{"formula": "tetragonal CuAgBaSb2", "sg": "P4/nmm, #129", "xc": "TM", "remark": "doubtful: it includes the strain energy of another functional's geometry", "ΔHf [eV per atom]": -0.5}